| Formula | Space group | Case | Theory | Remark | Result |
|---|---|---|---|---|---|
| NbMoO5 | #129 | fluorine atom occupying an oxygen lattice site (F_O) (next to 1 Nb), 1 of 20 replaced | r2SCAN+D3(BJ)-ATM+SOC | - | DOS within ~0.4 eV of EF 0.351 states/eV per atom |
| Fe5Ni6Cu | #65 | platinum atom occupying a nickel lattice site (Pt_Ni) (next to 2 Cu, 6 Fe and 4 Ni), 1 of 18 replaced | PBEsol | - | DOS within ~0.4 eV of EF 0.842 states/eV per atom; spin polarization near the Fermi level -39.66 %; total magnetization of the cell 49.84 μ_B; maximum local spin moment 2.652 μ_B |
| Ru2B3 | P63/mmc | Os substituting for Ru, 1 in 16 | PBEsol | - | DOS within ~0.4 eV of EF 0.208 states/eV per atom |
| Nb2Pd4InGa | #47 | zinc atom occupying a palladium lattice site (Zn_Pd), 1 of 16 replaced | PBEsol | - | DOS within ~0.4 eV of EF 0.639 states/eV per atom |
| B20 NiSi | P213 | Ge substituting for Si, 1 in 16 | optB88-vdW | - | DOS within ~0.4 eV of EF 0.363 states/eV per atom |
| BaNb4O6 | #123 | lead atom occupying a niobium lattice site (Pb_Nb) (5-fold site), 1 of 16 replaced | r2SCAN | - | DOS within ~0.4 eV of EF 0.218 states/eV per atom |
| LaRhSi2 | #11 | neutral rhodium on the silicon site (Rh_Si) (3-fold site), 32 atoms/cell | r2SCAN+rVV10 | - | DOS within ~0.4 eV of EF 0.480 states/eV per atom |
| CuSbAs2 | #122 | tin atom occupying an antimony lattice site (Sn_Sb), 1 of 8 replaced | optPBE-vdW | - | DOS within ~0.4 eV of EF 0.211 states/eV per atom |
| ScTi5Zn7 | #160 | - | r2SCAN | doubtful | DOS within ~0.4 eV of EF 0.708 states/eV per atom; spin polarization near the Fermi level 0.23 %; maximum local spin moment 1.279 μ_B; mixing enthalpy with respect to R-3m Sc6Zn7 and R-3m Ti6Zn7 14.23 meV per atom |
| TiMo3Se2Te6 | #156 | neutral vacancy on the tellurium sublattice (V_Te) (site 3 of 6), 36 atoms/cell | LDA | - | DOS within ~0.4 eV of EF 0.399 states/eV per atom |
| AlPt13Pd2 | P4/mmm | far pair | r2SCAN+SOC | - | DOS within ~0.4 eV of EF 1.133 states/eV per atom |
| Ba2YHfO6 | #225 | molybdenum atom occupying a hafnium lattice site (Mo_Hf), 1 of 4 replaced | HSE06 | - | DOS within ~0.4 eV of EF 0.229 states/eV per atom; spin polarization near the Fermi level -73.57 %; total magnetization of the cell 2 μ_B; maximum local spin moment 0.158 μ_B |